| compound | space group | system | functional | remark | work function [eV] |
|---|---|---|---|---|---|
| Mg6Ga2N(111) | Fm-3m, no. 225 | 14.9-Å-thick slab | HSE06 hybrid DFT | - | 3.91 |
| Sc2ZnAl3(10-10) | P63/mmc, no. 194 | 9.2-Å-thick slab | HISS | - | 3.53 |
| CoNiGe | - | (10-10) slab, slab thickness of about 11 Å, indexed in the ordered cell, Co atoms nearest the surface replaced with Ir | DFT (PBEsol) | - | 5.18 |
| rock salt neptunium monoselenide(110) | - | 10.1-Å-thick slab | DFT (PBEsol) | - | 2.92 |
| Gd2AgZn(110) | P4/mmm, no. 123 | 5.1-Å-thick slab | PBEsol+U+SOC | - | 3.27 |
| CaNiAsN(100) | P4/nmm, no. 129 | 7.3-Å-thick slab | rVV10 | - | 3.39 |
| NiSn2(010) | Pnma, no. 62 | 8.0-Å-thick slab | HSE06 hybrid DFT | - | 4.44 |
| FePd2O6 | - | Pt substituting for Pd (Pt_Pd) in a sheet, 1 of 8 replaced | DFT (PBEsol) | doubtful | 6.77 |